Computed values

Compound, Space group, System, Theory, Remark, Result, observed
ordered Hg0.75Cd0.25O, P-43m, -, DFT-r2SCAN, -, magnetic moment 0.00 μB/atom, -
TiNiSb, F-43m, -, G₀W₀@r²SCAN, -, τe at 2 eV (G₀W₀) 1.2 fs; hot-electron inelastic mean free path at 2 eV calculated with G0W0 0.6 nm; hot-electron inelastic mean free path at 5 eV calculated with G0W0 0.8 nm; G0W0 quasiparticle lifetime of holes 2 eV below the Fermi level 8.3 fs; hot-hole inelastic mean free path λh at 2 eV from one-shot GW 2.0 nm, -
PtBa4P2, I-42d, -, r²SCAN+rVV10, -, formation energy from the elements -1.15 eV/atom, -
TaHfCP, Pnnm, -, DFT-PBEsol, -, shear modulus G 153 GPa; E 375 GPa, -
half-Heusler AlLiSi, -, -, DFT-r2SCAN, -, density ρ 1.97 g/cm³; energy relative to competing phases 152 meV atom⁻¹; cohesive energy per atom 3.38 eV/atom, -
lanthanum cobaltite, C2/c, -, r²SCAN+U, -, density ρ 6.88 g/cm³, "LaCoO3 (perovskite, R-3c): density 7.3 g/cm³ (from unit-cell volume)"
pyrite-type manganese ditelluride, -, -, DFT-HSE06, -, theoretical bandgap energy 0.46 eV, -
TiZrIn4Se10, P1, -, r²SCAN+rVV10, -, theoretical bandgap energy 0.66 eV, -
Sc2W4Si3C3, C2/m, (13-2) surface, DFT-r2SCAN, -, electron work function 4.04 eV, -
rhombohedral neodymium aluminate, -, -, DFT-HSE06, 4f levels left out, theoretical bandgap energy 5.75 eV, -
MnBe2Te3, Imm2, -, DFT-HSE06, -, theoretical smallest direct gap 2.62 eV, -
Al3Si10P3, Pmm2, -, r²SCAN+rVV10, -, magnetic moment 0.00 μB/atom, -